DFT results

PtGe4 (No. 125) by MACE-MPA-0 (machine-learned potential) -> VRH shear modulus G 23.05 GPa, VRH Young's modulus 63.09 GPa, second-order elastic constant C11 108.7 GPa, second-order elastic constant C12 59.84 GPa, second-order elastic constant C13 71.76 GPa, second-order elastic constant C33 96.74 GPa
ordered RuGe0.125Si0.875 (No. 146) by MACE-MPA-0 (machine-learned potential) -> VRH shear modulus G 111.6 GPa, VRH Young's modulus 277.7 GPa, second-order elastic constant C11 353.9 GPa, second-order elastic constant C12 113.0 GPa, second-order elastic constant C13 82.50 GPa, second-order elastic constant C33 367.5 GPa
MgHg2STe2 (No. 156) by MACE-MPA-0 (machine-learned potential) -> VRH shear modulus G 14.57 GPa, VRH Young's modulus 38.76 GPa, second-order elastic constant C11 61.65 GPa, second-order elastic constant C12 30.21 GPa, second-order elastic constant C13 22.91 GPa, second-order elastic constant C33 67.55 GPa
Ti2RuFeO6 (No. 146) by CHGNet 0.3.0 (machine-learned potential) -> VRH shear modulus G 22.42 GPa, VRH Young's modulus 63.90 GPa, second-order elastic constant C11 202.9 GPa, second-order elastic constant C12 131.0 GPa, second-order elastic constant C13 124.2 GPa, second-order elastic constant C33 146.3 GPa